Ti<sub>3</sub>VZn<sub>2</sub> (P4/mmm, tetragonal) was studied in r2SCAN meta-GGA, where its Ti 3d partial density of states at the Fermi level per eV per Ti atom equals 0.77, its V 3d partial density of states at the Fermi level per eV per V atom equals 0.59 and its Zn 3d partial density of states at the Fermi level per eV per Zn atom equals 0.011. Within r2SCAN+rVV10, AuBa<sub>2</sub>CuP<sub>2</sub> (P-6m2, hexagonal) is found to have a Ba 5d partial density of states at the Fermi level per eV per Ba atom of 0.22, a Cu 3d partial density of states at the Fermi level per eV per Cu atom of 0.008, an Au 5d partial density of states at the Fermi level per eV per Au atom of 0.052 and a P 3p partial density of states at the Fermi level per eV per P atom of 0.084. Within r2SCAN meta-GGA, Sr2CaAu (Cmcm) is found to have a Sr 4d partial density of states at the Fermi level per eV per Sr atom of 1.07, a Ca 3d partial density of states at the Fermi level per eV per Ca atom of 0.58 and an Au 5d partial density of states at the Fermi level per eV per Au atom of 0.041. NiSnTe4 (P2/m) was studied in r2SCAN+rVV10, where its Ni 3d partial density of states at the Fermi level per eV per Ni atom equals 0.37, its Sn 5s partial density of states at the Fermi level per eV per Sn atom equals 0.16, its Sn 5p partial density of states at the Fermi level per eV per Sn atom equals 0.066, its Te 5s partial density of states at the Fermi level per eV per Te atom equals 0.013 and its Te 5p partial density of states at the Fermi level per eV per Te atom equals 0.38. AuCu<sub>3</sub>Sb<sub>4</sub>Sr<sub>2</sub> (P-4m2, tetragonal) was studied in r2SCAN meta-GGA, where its Sr 4d partial density of states at the Fermi level per eV per Sr atom equals 0.19, its Cu 3d partial density of states at the Fermi level per eV per Cu atom equals 0.14, its Au 5d partial density of states at the Fermi level per eV per Au atom equals 0.14, its Sb 5s partial density of states at the Fermi level per eV per Sb atom equals 0.034 and its Sb 5p partial density of states at the Fermi level per eV per Sb atom equals 0.47. Pt<sub>2</sub>ReRh<sub>2</sub> (I4/mmm, tetragonal) was studied in r2SCAN meta-GGA, where its Re 5d partial density of states at the Fermi level per eV per Re atom equals 0.70, its Rh 4d partial density of states at the Fermi level per eV per Rh atom equals 0.89 and its Pt 5d partial density of states at the Fermi level per eV per Pt atom equals 0.96. Hf6MnCo5 (Cmmm) was studied in r2SCAN meta-GGA, where its Hf 5d partial density of states at the Fermi level per eV per Hf atom equals 0.48, its Mn 3d partial density of states at the Fermi level per eV per Mn atom equals 0.59 and its Co 3d partial density of states at the Fermi level per eV per Co atom equals 0.21. Ca<sub>2</sub>NiRh<sub>4</sub>Sb<sub>3</sub> (P-4m2, tetragonal) was studied in r2SCAN meta-GGA, where its Ca 3d partial density of states at the Fermi level per eV per Ca atom equals 0.35, its Ni 3d partial density of states at the Fermi level per eV per Ni atom equals 1.12, its Rh 4d partial density of states at the Fermi level per eV per Rh atom equals 0.56, its Sb 5s partial density of states at the Fermi level per eV per Sb atom equals 0.034 and its Sb 5p partial density of states at the Fermi level per eV per Sb atom equals 0.46. NiHg4 (Im-3m) was studied in r2SCAN meta-GGA, where its Ni 3d partial density of states at the Fermi level per eV per Ni atom equals 0.28 and its Hg 5d partial density of states at the Fermi level per eV per Hg atom equals 0.004. Within r2SCAN meta-GGA, CoPtRh<sub>6</sub> (P4/mmm, tetragonal) is found to have a Co 3d partial density of states at the Fermi level per eV per Co atom of 0.63, a Rh 4d partial density of states at the Fermi level per eV per Rh atom of 1.08 and a Pt 5d partial density of states at the Fermi level per eV per Pt atom of 0.88. N<sub>5</sub>ScTi<sub>4</sub> (Immm, orthorhombic) was studied in r2SCAN meta-GGA, where its Sc 3d partial density of states at the Fermi level per eV per Sc atom equals 0.24, its Ti 3d partial density of states at the Fermi level per eV per Ti atom equals 0.72 and its N 2p partial density of states at the Fermi level per eV per N atom equals 0.095. Ac<sub>4</sub>Br<sub>5</sub>Sb (C2/m, monoclinic) was studied in r2SCAN+rVV10, where its Ac 6d partial density of states at the Fermi level per eV per Ac atom equals 0.56, its Ac 5f partial density of states at the Fermi level per eV per Ac atom equals 0.062, its Sb 5s partial density of states at the Fermi level per eV per Sb atom equals 0.008, its Sb 5p partial density of states at the Fermi level per eV per Sb atom equals 0.027 and its Br 4p partial density of states at the Fermi level per eV per Br atom equals 0.034. Within r2SCAN meta-GGA, NiAs-type PtBi (P63/mmc) is found to have a Pt 5d partial density of states at the Fermi level per eV per Pt atom of 0.32, a Bi 6s partial density of states at the Fermi level per eV per Bi atom of 0.050 and a Bi 6p partial density of states at the Fermi level per eV per Bi atom of 0.45. Within r2SCAN meta-GGA, Al<sub>4</sub>Ba<sub>2</sub>CuGa<sub>3</sub> (P-4m2, tetragonal) is found to have a Ba 5d partial density of states at the Fermi level per eV per Ba atom of 0.42, a Cu 3d partial density of states at the Fermi level per eV per Cu atom of 0.11, a Ga 4s partial density of states at the Fermi level per eV per Ga atom of 0.017, a Ga 4p partial density of states at the Fermi level per eV per Ga atom of 0.26 and an Al 3p partial density of states at the Fermi level per eV per Al atom of 0.30. Within r2SCAN meta-GGA, Ag<sub>3</sub>BiCd<sub>2</sub>O<sub>6</sub> (C2/m, monoclinic) is found to have an Ag 4d partial density of states at the Fermi level per eV per Ag atom of 0.079, a Bi 6s partial density of states at the Fermi level per eV per Bi atom of 0.001, a Bi 6p partial density of states at the Fermi level per eV per Bi atom of 0.00, a Cd 4d partial density of states at the Fermi level per eV per Cd atom of 0.005 and an O 2p partial density of states at the Fermi level per eV per O atom of 0.035. Within r2SCAN meta-GGA, Au<sub>3</sub>Pt<sub>2</sub>Zn<sub>4</sub> (C2/m, monoclinic) is found to have a Pt 5d partial density of states at the Fermi level per eV per Pt atom of 0.17, an Au 5d partial density of states at the Fermi level per eV per Au atom of 0.056 and a Zn 3d partial density of states at the Fermi level per eV per Zn atom of 0.006. F<sub>8</sub>Hg<sub>2</sub>LiSr (P-1, triclinic) was studied in r2SCAN meta-GGA, where its Sr 4d partial density of states at the Fermi level per eV per Sr atom equals 0.035, its Hg 5d partial density of states at the Fermi level per eV per Hg atom equals 0.88 and its F 2p partial density of states at the Fermi level per eV per F atom equals 0.45. Ag<sub>2</sub>F<sub>7</sub>Zn<sub>2</sub> (Fd-3m, cubic) was studied in r2SCAN meta-GGA, where its Ag 4d partial density of states at the Fermi level per eV per Ag atom equals 0.89, its Zn 3d partial density of states at the Fermi level per eV per Zn atom equals 0.011 and its F 2p partial density of states at the Fermi level per eV per F atom equals 0.11. Au<sub>2</sub>CaGaIn (P4/nmm, tetragonal) was studied in r2SCAN meta-GGA, where its Ca 3d partial density of states at the Fermi level per eV per Ca atom equals 0.39, its Au 5d partial density of states at the Fermi level per eV per Au atom equals 0.087, its In 5s partial density of states at the Fermi level per eV per In atom equals 0.055, its In 5p partial density of states at the Fermi level per eV per In atom equals 0.67, its Ga 4s partial density of states at the Fermi level per eV per Ga atom equals 0.047 and its Ga 4p partial density of states at the Fermi level per eV per Ga atom equals 0.41. La<sub>2</sub>Pt<sub>3</sub>Si<sub>4</sub>Tc (P-4m2, tetragonal) was studied in r2SCAN meta-GGA, where its La 5d partial density of states at the Fermi level per eV per La atom equals 0.46, its La 4f partial density of states at the Fermi level per eV per La atom equals 0.054, its Tc 4d partial density of states at the Fermi level per eV per Tc atom equals 0.69, its Pt 5d partial density of states at the Fermi level per eV per Pt atom equals 0.12 and its Si 3p partial density of states at the Fermi level per eV per Si atom equals 0.22. Within r2SCAN meta-GGA, FeN<sub>2</sub>Zr<sub>4</sub> (Cmcm, orthorhombic) is found to have a Zr 4d partial density of states at the Fermi level per eV per Zr atom of 0.43, a Fe 3d partial density of states at the Fermi level per eV per Fe atom of 0.71 and a N 2p partial density of states at the Fermi level per eV per N atom of 0.073. Within r2SCAN meta-GGA, AlAuSr (P2<sub>1</sub>3, cubic) is found to have a Sr 4d partial density of states at the Fermi level per eV per Sr atom of 0.28, an Au 5d partial density of states at the Fermi level per eV per Au atom of 0.034 and an Al 3p partial density of states at the Fermi level per eV per Al atom of 0.30. CFe<sub>6</sub>Zn<sub>2</sub> (P4/mmm, tetragonal) was studied in r2SCAN meta-GGA, where its Fe 3d partial density of states at the Fermi level per eV per Fe atom equals 0.70, its Zn 3d partial density of states at the Fermi level per eV per Zn atom equals 0.015 and its C 2p partial density of states at the Fermi level per eV per C atom equals 0.29. Cu<sub>2</sub>Ga<sub>8</sub>Pd (C2/m, monoclinic) was studied in r2SCAN meta-GGA, where its Pd 4d partial density of states at the Fermi level per eV per Pd atom equals 0.20, its Cu 3d partial density of states at the Fermi level per eV per Cu atom equals 0.11, its Ga 4s partial density of states at the Fermi level per eV per Ga atom equals 0.11 and its Ga 4p partial density of states at the Fermi level per eV per Ga atom equals 0.26.